rhombohedral CdHgSeTe (space group R3m), (0001)-plane biaxial strain: +1% by SevenNet-l3i5+D3(BJ) (machine-learned potential) => lowest Γ-point phonon frequency excluding acoustic modes (imaginary reported as negative) 18.23 cm-1